According to r²SCAN+SOC, a neutral V_Ba center (next to 3 Rh) in intermetallic Ba8Rh3Ag (space group R-3m) (24-atom cell) has a density of states N(E) averaged over approximately E_F ± 0.4 eV of 0.658 states/eV per atom.
According to DFT (r2SCAN), LaIrCoSi2 (space group I-4m2) has a density of states N(E) averaged over approximately E_F ± 0.4 eV of 0.485 states/eV per atom.
According to DFT (r2SCAN), the CSe5Y6(010) surface (space group C2/m) (5.9 Å film) has a work function Φ of 2.8 eV.
According to r²SCAN+D3(BJ), a sheet of SnZnS2 (space group Cm) (2 layers) has a hole effective mass (harmonic mean over directions) of 1.746 mₑ.
According to DFT (r2SCAN), Pb substituting for Ta (site 2 of 2) in Ta5Nb3C8 (space group P4/mmm) (1 in 10) has a length of lattice vector a of 6.378 Å, a cell length c of 4.509 Å, a mean distance between the dopant and its 6 nearest neighbours of 2.340 Å and an atomic volume change ΔΩ/Ω_0 of 2.706 %.
According to DFT (r2SCAN), Br10Cl2Cs3Ir2Rb (space group Pmm2) has a magnetic moment of 0.1 μB/atom.
At the DFT (r2SCAN) level, a Hf_Sc center in intermetallic ScAgZn2 (space group Fm-3m) (1 in 8) shows a substitution energy of 0.7 eV.
At the DFT (LDA) level, a Sb_Te center in S2Se5TeZr4 (space group P3m1) (1 in 4) shows a density of states N(E) averaged over approximately E_F ± 0.4 eV of 0.223 states/eV per atom.
According to HSE12s, UCu2As2 (uranium copper arsenide) (space group P-3m1) has a density of states N(E) averaged over approximately E_F ± 0.2 eV of 0.056 states/eV per atom, a spin polarization near the Fermi level of 94.69 % and a largest local magnetic moment (spin contribution) of 1.896 μB.
According to DFT (r2SCAN), LiYbCu2P2 (space group P-3m1) (remark: doubtful) has a density of states N(E) averaged over approximately E_F ± 0.2 eV of 1.014 states/eV per atom.
At the N12 level, NiO10PdRa2Sr4 (space group C2/m) (remark: doubtful: it includes the strain energy of another functional's geometry) shows a ΔE_f of -1.9 eV per atom.
At the HSEsol level, a (100) slab of SrMnPdAs2 (strontium manganese palladium arsenide) (space group I-4m2) (4.2 Å film) shows a calculated band gap E_g of 0.0 eV.
At the DFT (PBEsol) level, a neutral V_As center in AsGaInSb (space group P2221) (32-atom cell, from the pure elements) shows an energy of formation of 2.3 eV.
According to DFT (PBEsol), intermetallic Nb13Au3 (space group Pmmm) has a length of lattice vector a of 5.190 Å, a b lattice parameter of 5.192 Å and a cell length c of 10.37 Å.
According to r²SCAN+SOC, a Bi_Sn center in intermetallic Ba5Al5Sn (space group P-6m2) (1 in 4) (remark: doubtful: it includes the strain energy of another functional's geometry) has a substitution energy of -0.8 eV.
At the TPSS level, a Rh_Ti center in hexagonal B2Ti (1 in 8) shows a density of states N(E) averaged over approximately E_F ± 0.4 eV of 0.236 states/eV per atom.